{"compound": "ordered Ba0.5Sr0.5Zr0.5Ti0.5O3", "space_group": "#216", "method": "HSE06", "net spin moment [Bohr magnetons per atom]": 0.00}
{"compound": "Mn7O8", "space_group": "#5", "method": "r²SCAN+U", "cell volume per atom [Å³/atom]": 13.0}
{"compound": "BaLiSb", "space_group": "#194", "method": "r2SCAN", "density [g/cm3]": 4.58, "energy relative to the most stable decomposition products [meV/atom]": -66, "crystal binding energy relative to isolated atoms [eV per atom]": 3.20}
{"compound": "Co2GdLaO6", "space_group": "#31", "method": "r2SCAN", "maximum on-site magnetic moment [μB]": 6.87, "saturation magnetic polarisation Js [T]": 0.75}
{"compound": "CoOsIr", "space_group": "P3m1", "method": "PBEsol", "maximum on-site magnetic moment [μB]": 1.57, "saturation magnetic polarisation Js [T]": 0.02, "absolute value of the spin polarization at EF [%]": 2, "energy of the lowest non-ferromagnetic order relative to the ferromagnetic state [meV per magnetic atom]": -40}
{"compound": "alpha-MnSO4", "system": "double counting: following, kelvin: 600", "method": "PBEsol+DMFT at 600 K", "relative DMFT spectral weight of the magnetic ions at the poorer gap edge (taken as 0 for no gap or a gap set by a wide band) [%]": 0.0, "DMFT lasting moment m averaged over the Mn sites [μB]": 4.9}
{"compound": "Cu2Si2S5", "space_group": "#5", "method": "HSEsol", "net spin moment [Bohr magnetons per atom]": 0.00}
{"compound": "Cr2TiVO8", "space_group": "Imm2", "method": "r²SCAN+U", "formation energy from the elements [eV per atom]": -2.48}
{"compound": "Ru3CaB2", "space_group": "#191", "method": "r2SCAN", "density [g/cm3]": 7.66, "crystal binding energy relative to isolated atoms [eV per atom]": 5.85, "DOS(EF) [per eV per atom]": 0.67}
{"compound": "CsTi2Cl7", "space_group": "P2/c", "method": "PBE", "computed energy band gap [eV]": 0.32}
{"compound": "MoCrAl2O6", "space_group": "#146", "method": "r²SCAN+U", "net spin moment [Bohr magnetons per atom]": 0.00}
{"compound": "BeIr3Sc3Si2", "space_group": "#189", "method": "r2SCAN", "density [g/cm3]": 9.56, "energy relative to the most stable decomposition products [meV/atom]": 33, "crystal binding energy relative to isolated atoms [eV per atom]": 6.26, "DOS(EF) [per eV per atom]": 0.34}